Simulation summary

According to r²SCAN, HfSi in Cmcm, orthorhombic has an ε″ (interband, 3 eV) of 15 and an ε″ (interband, 5 eV) of 12.
According to r2SCAN+U, NiSrBaO4 in I4mm, tetragonal has an ε″ (interband, 3 eV) of 2.8 and an ε″ (interband, 5 eV) of 0.78.
According to r²SCAN, MnMo5 in Cmmm, orthorhombic has an ε″ (interband, 3 eV) of 25 and an ε″ (interband, 5 eV) of 17.
According to r²SCAN, GaLaBa in P4/nmm, tetragonal has an ε″ (interband, 0.5 eV) of 24, an ε″ (interband, 0.75 eV) of 31, an ε″ (interband, 1 eV) of 33, an ε″ (interband, 1.25 eV) of 26, an ε″ (interband, 1.5 eV) of 23 and an ε″ (interband, 2 eV) of 16.
At the r²SCAN level, MoW5V4 in C2/m, monoclinic shows an ε″ (interband, 3 eV) of 19 and an ε″ (interband, 5 eV) of 21.
According to r²SCAN, Co4MnTi5 in P4/mmm, tetragonal has an ε″ (interband, 0.5 eV) of 49, an ε″ (interband, 0.75 eV) of 21, an ε″ (interband, 1 eV) of 15, an ε″ (interband, 1.25 eV) of 15, an ε″ (interband, 1.5 eV) of 19 and an ε″ (interband, 2 eV) of 23.
At the r²SCAN level, Nb6Ru2Al in C2/m shows an ε″ (interband, 3 eV) of 21 and an ε″ (interband, 5 eV) of 15.
At the r²SCAN level, Ga5CuPd6 in P2/m, monoclinic shows an ε″ (interband, 3 eV) of 7.7 and an ε″ (interband, 5 eV) of 6.7.